Calculated properties

Q: What does HSE06 give for the (100) surface of RuNiLaBaO6 [I-4] (slab thickness = 11.1 Å)?
A: The ⟨dNN⟩ is 2.032 Å, the film thickness t from the outermost nuclear positions is 10.41 Å and the shortest interatomic distance d_min is 1.831 Å.

Q: What does r2SCAN give for the (10-10) surface of beta-Cr2N [P-31m] (slab thickness = 12.3 Å)?
A: The ⟨dNN⟩ is 1.888 Å, the film thickness t from the outermost nuclear positions is 11.12 Å and the shortest interatomic distance d_min is 1.813 Å.

Task: estimate the r2SCAN result for the (100) surface of Al4CuNiRu2 [I4mm] (slab thickness = 10.0 Å).
Answer: ⟨dNN⟩ 2.496 Å, film thickness t from the outermost nuclear positions 8.266 Å and shortest interatomic distance d_min 2.424 Å

Task: estimate the r2SCAN result for the (100) surface of NbTaTi2N4 [I4/mmm] (slab thickness = 10.8 Å).
Answer: ⟨dNN⟩ 2.102 Å, film thickness t from the outermost nuclear positions 9.005 Å and shortest interatomic distance d_min 2.025 Å

Q: What does HSE06+D3 give for an atomically thin sheet of Pt2SnTiSe8 [Cm] (1L)?
A: The ⟨dNN⟩ is 2.521 Å, the out-of-plane distance between the outermost atoms is 3.170 Å, the unit-cell edge length a is 3.679 Å and the unit cell dimension b is 12.46 Å.

Q: What does r2SCAN give for the (110) surface of Cu4RuY5 [P4/mmm] (slab thickness = 7.2 Å)?
A: The ⟨dNN⟩ is 2.883 Å, the film thickness t from the outermost nuclear positions is 4.926 Å and the shortest interatomic distance d_min is 2.755 Å.

Q: What does PBEsol give for the (110) surface of Ni2Co2Fe [I4mm] (slab thickness = 3.5 Å)?
A: The ⟨dNN⟩ is 2.354 Å, the film thickness t from the outermost nuclear positions is 1.888 Å and the shortest interatomic distance d_min is 2.299 Å.

Q: What does r2SCAN give for the (110) surface of AlCr5 [P4/mmm] (slab thickness = 4.1 Å) (remark: doubtful)?
A: The ⟨dNN⟩ is 2.551 Å, the film thickness t from the outermost nuclear positions is 2.287 Å and the shortest interatomic distance d_min is 2.521 Å.